{"compound": "GdAlNb2O6", "space_group": "Ima2", "method": "r2SCAN", "formation energy from the elements [eV/atom]": -3.1}
{"compound": "YCuSnSe3", "space_group": "R3m", "method": "r2SCAN", "formation energy from the elements [eV/atom]": -1.0}